r2SCAN+rVV10, harmonic gives ReTe2 [No. 14] (element: Te) a root-mean-square displacement of Te along one axis at 298 K by r2SCAN with dispersion forces of 0.060 Å.